First-principles data

magnesia (MgO), complex formed by a B-on-Mg substitution and a vacant O site, charge 0, spin 1/2, about Cs symmetry, nucleus: O with 6 Mg at 2.09 to 2.18 Å, 4.55 Å from the atom with the most spin, mean of 2 alike by HSE06 => ¹⁷O A-tensor eigenvalue of smallest magnitude -13.7 MHz, oxygen-17 hyperfine interaction tensor eigenvalue with the middle absolute value -13.8 MHz, largest-magnitude principal value of the ¹⁷O hyperfine tensor -18.3 MHz, core contribution to the ¹⁷O Fermi contact term 0.89 MHz
α-Al2O3 (space group R-3c), Pt on Al's site, charge -1, spin 1, about C3 symmetry, nucleus: O with 3 Al at 1.79 to 1.92 Å and 1 Pt at 2.09 Å, 2.09 Å from the atom with the most spin, mean of 3 alike by HSE06 => ¹⁷O A-tensor eigenvalue of smallest magnitude -24.4 MHz, oxygen-17 hyperfine interaction tensor eigenvalue with the middle absolute value -24.7 MHz, largest-magnitude principal value of the ¹⁷O hyperfine tensor -50.4 MHz, core contribution to the ¹⁷O Fermi contact term 6.33 MHz
HfO2 (space group Pca21), Al on Hf's site next to F on O's site, charge +1, spin 1/2, on the O site with 3 Hf at a mean 2.10 Å, about C1 symmetry, nucleus: O with 1 Al at 1.89 Å and 2 Hf at 2.30 to 2.55 Å, with the most spin by HSE06 (remark: a lower, rearranged state exists; the electron may be partly the host's own) => ¹⁷O A-tensor eigenvalue of smallest magnitude 52.8 MHz, oxygen-17 hyperfine interaction tensor eigenvalue with the middle absolute value 53.4 MHz, largest-magnitude principal value of the ¹⁷O hyperfine tensor -264 MHz, core contribution to the ¹⁷O Fermi contact term 90.8 MHz
anatase titania (space group I4_1/amd), vanadium-on-Ti substitution, charge +2, spin 1/2, about C1 symmetry, nucleus: O with 1 V at 1.91 Å and 2 Ti at 1.99 to 2.01 Å, 2.64 Å from the atom with the most spin by HSE06 (remark: a lower, rearranged state exists) => ¹⁷O A-tensor eigenvalue of smallest magnitude -2.52 MHz, oxygen-17 hyperfine interaction tensor eigenvalue with the middle absolute value -2.79 MHz, largest-magnitude principal value of the ¹⁷O hyperfine tensor -22.6 MHz, core contribution to the ¹⁷O Fermi contact term 5.50 MHz
hafnium orthosilicate (HfSiO4) (space group I4_1/amd), Ti-on-Hf substitution, charge -1, spin 1/2, about D2d symmetry, nucleus: O with 1 Si at 1.61 Å, 1 Ti at 2.12 Å and 1 Hf at 2.20 Å, 2.12 Å from the atom with the most spin, mean of 4 alike by HSE06 => ¹⁷O A-tensor eigenvalue of smallest magnitude 2.03 MHz, oxygen-17 hyperfine interaction tensor eigenvalue with the middle absolute value 6.62 MHz, largest-magnitude principal value of the ¹⁷O hyperfine tensor 7.55 MHz, core contribution to the ¹⁷O Fermi contact term 0.62 MHz
HZO (HfZrO4) (space group Pc), complex formed by a Ga-on-Hf substitution and H in an interstitial position, polar orthorhombic phase, Hf and Zr in alternate (001) planes, charge +1, spin 1/2, about C1 symmetry, nucleus: O with 2 Hf at 2.05 to 2.12 Å and 1 Zr at 2.16 Å, 4.86 Å from the atom with the most spin by HSE06 (remark: a lower, rearranged state exists) => ¹⁷O A-tensor eigenvalue of smallest magnitude 0.05 MHz, oxygen-17 hyperfine interaction tensor eigenvalue with the middle absolute value 0.19 MHz, largest-magnitude principal value of the ¹⁷O hyperfine tensor -11.3 MHz, core contribution to the ¹⁷O Fermi contact term 3.13 MHz
hexagonal lanthanum(III) oxide, Mn-on-La substitution, charge 0, spin 2, about C1 symmetry, nucleus: O with 1 Mn at 1.89 Å and 3 La at 2.41 to 2.53 Å, 1.89 Å from the atom with the most spin, mean of 2 alike by HSE06 => ¹⁷O A-tensor eigenvalue of smallest magnitude -1.34 MHz, oxygen-17 hyperfine interaction tensor eigenvalue with the middle absolute value -4.16 MHz, largest-magnitude principal value of the ¹⁷O hyperfine tensor 4.58 MHz, core contribution to the ¹⁷O Fermi contact term 0.62 MHz
hexagonal germanium oxide, complex formed by a F-on-O substitution and a F-on-O substitution, charge -1, spin 1/2, about C1 symmetry, nucleus: O with 2 Ge at 1.72 to 1.81 Å, 3.96 Å from the atom with the most spin by HSE06 (remark: this charge is never the stable one) => ¹⁷O A-tensor eigenvalue of smallest magnitude -89.5 MHz, oxygen-17 hyperfine interaction tensor eigenvalue with the middle absolute value -89.7 MHz, largest-magnitude principal value of the ¹⁷O hyperfine tensor -115 MHz, core contribution to the ¹⁷O Fermi contact term 5.13 MHz